monoclinic O4 Os1 (C2/c) | r2SCAN0 | lattice constant a 9.426 Å | unit cell dimension b 4.486 Å | c-axis lattice parameter 8.580 Å | β angle 116.46 degrees